Calculated properties

CdAlSbS in No. 160 by r2SCAN with independent particles and G0W0's gap, at long wavelengths → Δn(ω→0) in the IPA 0.022, static refractive index in the independent-particle approximation 2.65
InAlTe3 in No. 9 by r2SCAN+rVV10 with independent particles and HSE06's gap, at long wavelengths → Δn(ω→0) in the IPA 0.095, static refractive index in the independent-particle approximation 2.88
Y4Ti3SnO14 in R-3m by r2SCAN with independent particles and HSE06's gap, at long wavelengths → Δn(ω→0) in the IPA 0.041, static refractive index in the independent-particle approximation 2.10
digallium pentatelluride in No. 12 by r2SCAN with independent particles and HSE06's gap, at long wavelengths → Δn(ω→0) in the IPA 0.924, static refractive index in the independent-particle approximation 3.73
LiSi2N3 in No. 36 by r2SCAN with independent particles and G0W0's gap, at long wavelengths → Δn(ω→0) in the IPA 0.023, static refractive index in the independent-particle approximation 1.91
perovskite calcium metastannate by r2SCAN with independent particles and HSE06's gap, at long wavelengths → Δn(ω→0) in the IPA 0.011, static refractive index in the independent-particle approximation 1.91
C3A in No. 148 by r2SCAN+rVV10 with independent particles and HSE06's gap, at long wavelengths → Δn(ω→0) in the IPA 0.018, static refractive index in the independent-particle approximation 1.70 [measured: Ca3Al2O6 (cubic, Pa-3): refractive index = 1.71 (clinker mineral)]
SiSe in Pnma by r2SCAN with independent particles and HSE06's gap, at long wavelengths → Δn(ω→0) in the IPA 0.289, static refractive index in the independent-particle approximation 3.76